HISS gives tetragonal CrO4Pd [I4_1md] a largest local spin magnetic moment μ_spin of 1.838 Bohr magnetons.